{"formula": "amorphous In-Ga-Zn oxide (In:Ga:Zn = 4:1:1)", "case": "O atom (bonded to 3 In and 1 Ga; 3.48 Å from the defect) at interstitial H (charge +1; as a hydroxyl; nearest metals Zn at 2.5 Å, In at 2.6 Å, Ga at 2.6 Å, In at 2.7 Å and In at 3.0 Å)", "xc": "LAK on r2SCAN geometries", "remark": "such values missed their lab check; a learned potential made the glass", "C_Q(¹⁷O) [MHz]": -1.54}
{"formula": "the gas-phase dissociative ionization e⁻ + GaH(OiPr) → GaH + OiPr⁺ (rearranged) + 2 e⁻", "xc": "ωB97M-V//ωB97X-D3(BJ)", "remark": "not checked against measurements", "thermochemical threshold at 0 K [eV]": 7.85}
{"formula": "O atom transfer from adsorbed OSiO to the Al-terminated RuAl(100) surface, leaving SiO*", "xc": "r2SCAN+rVV10//rev-vdW-DF2", "remark": "the same calculation in rev-vdW-DF2 missed its lab check", "activation barrier relative to the adsorbed reactant [eV]": 1.54}
{"formula": "amorphous ternary oxide containing gallium and zinc in a mole ratio of 1 to 1", "case": "Zn atom (bonded to 4 O; 3.74 Å from the defect) at an O vacancy holding one H (charge +1; as H on metal; the missing O was bonded to 1 Ga and 3 Zn; nearest metals Zn at 1.7 Å, Zn at 1.8 Å, Zn at 2.6 Å, Ga at 3.2 Å and Ga at 3.2 Å)", "xc": "r²SCAN", "remark": "such values missed their lab check; a learned potential made the glass; includes a lasting rearrangement of the glass; the sign means little, as η is near 1", "C_Q (e²qQ/h) of ⁶⁷Zn [MHz]": -27.5, "quadrupolar asymmetry": 0.93}
{"formula": "the gas-phase reaction Li(hfac) + H2O → Li(OH) + Hhfac", "case": "hfac: hexafluoroacetylacetonato", "xc": "CCSD(T)//PBE0-D3(BJ)", "remark": "not checked against measurements", "ΔH_298K for the reaction [kJ mol⁻¹]": 179.5}
{"formula": "Nb on Ta's site in amorphous Ta4N5", "case": "mean over sites", "xc": "r²SCAN", "remark": "not checked against measurements; a learned potential made the glass", "E_sub (vs. bulk Nb and bulk Ta) [eV]": -0.04}
{"formula": "A15 Mo3Ga", "sg": "#223", "case": "at the r2SCAN equilibrium geometry", "xc": "r2SCAN + spin-orbit coupling + Boltzmann transport with a constant mean free path", "remark": "not checked against measurements", "transverse orbital magnetoresistance Δρ/ρ at Bλ = 100 T nm (averaged over three axes) [%]": 1.4, "transverse orbital magnetoresistance Δρ/ρ at Bλ = 1000 T nm (averaged over three axes) [%]": 32, "longitudinal orbital MR ratio [ρ(B) − ρ(0)]/ρ(0) at Bℓ = 100 T nm, three-axis mean [%]": 0.18, "longitudinal orbital MR ratio [ρ(B) − ρ(0)]/ρ(0) at Bℓ = 1000 T nm, three-axis mean [%]": 2.6}
{"formula": "polar orthorhombic (Pca21) Hf0.5Zr0.5O2 with Ge on 6.25% of the cation sites", "case": "(001) film at 0% biaxial strain, one quasi-random Hf15Zr15Ge2O64 cell, uniform polarization reversal through the tetragonal structure", "xc": "HSE06 on r2SCAN+rVV10 geometries", "remark": "the tetragonal structure is distorted", "theoretical band gap (at the transition state) [eV]": 5.75}
{"formula": "low-density amorphous structure of InGaZnO4 at 5.24 grams per cubic centimetre", "case": "O atom (bonded to 2 In and 1 Zn at 1.95 to 2.07 Å), undefected host, quenched structure no. 6", "xc": "LAK on r2SCAN geometries", "remark": "such values missed their lab check; a learned potential made the glass", "C_Q(¹⁷O) [MHz]": 3.91}
{"formula": "amorphous phase of In-Ga-Zn-O with 5:1:3 cation stoichiometry", "case": "Zn atom (neighbours O at 1.90, 1.95, 1.95 and 2.06 Å; nearest metal In at 2.99 Å), undefected host, quenched structure no. 3", "xc": "r²SCAN", "remark": "not checked against measurements; a learned potential made the glass", "ΔE_B(Zn 1s, initial state) with respect to the pristine-film Zn average [eV]": -0.11}
{"formula": "GaP", "sg": "F-43m", "case": "intrinsic stacking fault on (111), under 3% tensile strain along the plane's normal, counting the work against that constant stress, repeated every 45 Å", "xc": "TASK on r2SCAN geometries", "remark": "not checked against measurements", "theoretical narrowing of the energy gap E_g [eV]": 0.017, "valence-band offset relative to the perfect crystal (positive when the edge is higher) [eV]": 0.016, "conduction band minimum relative to that of the pristine bulk [eV]": 0.000}
{"formula": "single gas-phase pair of neutral Kr and Cd atoms", "case": "zero of energy at infinitely separated atoms, lowest electronic state obtained", "xc": "scalar-relativistic PBE0", "remark": "not checked against measurements", "two-body interaction energy at 3.5 Å separation [eV]": 0.057}